## orthorhombic SrNbO3
r2SCAN results
reflectance (450 nm): 3 %
reflectance (550 nm): 18 %
reflectance (633 nm): 76 %
reflectance (650 nm): 79 %

## K3Ag (Fm-3m)
r2SCAN results
reflectance (450 nm): 51 %
reflectance (550 nm): 58 %
reflectance (633 nm): 79 %
reflectance (650 nm): 80 %

## Mg2PdAu (P4/mmm)
r2SCAN results
reflectance (450 nm): 72 %
reflectance (550 nm): 68 %
reflectance (633 nm): 78 %
reflectance (650 nm): 80 %

## Sr3Ir2As4 (C2/m)
r2SCAN results
reflectance (450 nm): 40 %
reflectance (550 nm): 42 %
reflectance (633 nm): 45 %
reflectance (650 nm): 45 %

## ScRh2In (Fm-3m)
r2SCAN results
reflectance (450 nm): 45 %
reflectance (550 nm): 39 %
reflectance (633 nm): 54 %
reflectance (650 nm): 56 %

## ZrRhAu2 (P4/nmm)
r2SCAN results
reflectance (450 nm): 52 %
reflectance (550 nm): 52 %
reflectance (633 nm): 47 %
reflectance (650 nm): 47 %

## C40 TiSi2 (P6222)
r2SCAN results
reflectance (450 nm): 42 %
reflectance (550 nm): 44 %
reflectance (633 nm): 50 %
reflectance (650 nm): 51 %

## La2Zn4GaGe3 (P-4m2)
r2SCAN results
reflectance (450 nm): 57 %
reflectance (550 nm): 56 %
reflectance (633 nm): 56 %
reflectance (650 nm): 57 %

## NP-LaPtSn
r2SCAN results
reflectance (450 nm): 44 %
reflectance (550 nm): 45 %
reflectance (633 nm): 41 %
reflectance (650 nm): 42 %

## SrNiAs2 (Cmcm)
r2SCAN results
reflectance (450 nm): 38 %
reflectance (550 nm): 44 %
reflectance (633 nm): 50 %
reflectance (650 nm): 51 %

## Sc5Ni4Si6 (Immm)
r2SCAN results
reflectance (450 nm): 46 %
reflectance (550 nm): 51 %
reflectance (633 nm): 50 %
reflectance (650 nm): 49 %

## VFe4Zn (F-43m)
r2SCAN results
reflectance (450 nm): 55 %
reflectance (550 nm): 59 %
reflectance (633 nm): 56 %
reflectance (650 nm): 56 %